Simulation summary

We ran HSE on N on O's site with added H near the interface of amorphous HfO2 on amorphous In3GaZn2O8 (6.4 Å into the amorphous In3GaZn2O8 from interface 1) (remark: one site in one model; a metastable level; the glass itself may hold the carrier; the passivant doesn't stay bonded at the defect; this method missed its lab check) and found that its trap energy E$_T$ − E$_V$ for the +1/0 transition, with respect to the a-In$_3$GaZn$_2$O$_8$ valence band is 0.93 eV.